Crystal, Symmetry, System, Method, Result
MgSiO3, No. 155, "uniaxial [1-100] strain of +2.4%, laterally clamped", DFT (PBE), average nearest-neighbor distance 1.860 Å; minimum first-shell distance around Si 1.816 Å; longest Si bond length in the first coordination shell 1.855 Å
Pb2Hg3SeTe4, Imm2, +3.6% shear strain between [001] and [100], DFT (PBEsol), average nearest-neighbor distance 2.807 Å; minimum first-shell distance around Te 2.787 Å; longest Te bond length in the first coordination shell 3.378 Å